Simulation summary

orthorhombic Ni2 Pd1 Rh1 (No. 47) by r2SCAN meta-GGA → average Ni Bader charge 0.23 e, average Rh Bader charge -0.18 e, average Pd Bader charge -0.27 e
monoclinic Au4 Cu3 Zn2 (No. 12) by r2SCAN meta-GGA → average Cu Bader charge 0.25 e, average Au Bader charge -0.48 e, average Zn Bader charge 0.59 e
Ca3NiCu2 (Pnma) by r2SCAN meta-GGA → average Ca Bader charge 1.28 e, average Ni Bader charge -1.10 e, average Cu Bader charge -1.38 e
triclinic C7H9N2NaO6 (No. 2) by r2SCAN+rVV10 → average Na Bader charge 0.90 e, average C Bader charge 0.34 e, average O Bader charge -1.02 e, average N Bader charge -0.46 e, average H Bader charge 0.42 e